DFT results

We ran r²SCAN+rVV10 on hexagonal ScTeI₇ (P6₃/mmc, #194) and found that its net spin moment is 0.07 μB/atom. We ran r2SCAN meta-GGA on monoclinic Zn₃Be₂O₅ (P2₁, #4) and found that its volume is 9.5 Å^3/atom. We ran r2SCAN meta-GGA on orthorhombic Zn₂GaMoN₄(100) surface (Pmn2₁, #31) and found that its ionization potential is 5.59 eV. We ran r2SCAN meta-GGA on monoclinic TaPt₂B (P2₁/m, #11) and found that its mass per unit volume is 18.08 g/cm^3, its energy relative to the most stable decomposition products is 76 meV per atom, its crystal binding energy relative to isolated atoms is 7.02 eV atom⁻¹ and its N(EF) is 0.42 per eV per atom.